crystal, symmetry, functional, magnetic moment [μB per atom]
cubic radium neptunium oxide (Ra₆NpO₈), Fm-3m, r2SCAN meta-GGA, 0.2